Computed values

Q: What does harmonic transition-state theory on rev-vdW-DF2 give for CH* → C* + H* on Mo(111) (remark: this method missed its lab check on barriers)?
A: The log10 of the rate constant of the forward reaction in s⁻¹ at 200 °C is 6.3, the log10 of the rate constant of the forward reaction in s⁻¹ at 300 °C is 7.5, the log10 of the rate constant of the forward reaction in s⁻¹ at 400 °C is 8.4 and the log10 of the reverse rate constant in s⁻¹ at 300 °C, per site at unit coverages is 7.0.

Task: estimate the harmonic transition-state theory on rev-vdW-DF2 result for the reaction CH3O* → CH3* + O* on Ru(0001) (remark: this method missed its lab check on barriers).
Answer: log10 of the rate constant of the forward reaction in s⁻¹ at 200 °C 0.4, log10 of the rate constant of the forward reaction in s⁻¹ at 300 °C 2.6, log10 of the rate constant of the forward reaction in s⁻¹ at 400 °C 4.2 and log10 of the reverse rate constant in s⁻¹ at 300 °C, per site at unit coverages -6.7